| crystal | symmetry | case | theory | density of states within about 0.2 eV of the Fermi energy [states/eV per atom] |
|---|---|---|---|---|
| delafossite PdCoO2 | R-3m | (11-20) surface, 8.6 Å film | DFT (PBEsol) | 0.620 |